Formula	Space group	Case	Functional	Remark	Result	expt.
hexagonal VNb₄N₅	P6̄m2	-	DFT (PBEsol)	doubtful	resistivity at 300 K 32.4 μΩ cm	-
SnI2	P3m1	on the lattice of PbI2	r2SCAN+rVV10	-	calculated band gap 2.04 eV	unstrained SnI2 (C2/m): band gap 2.4 eV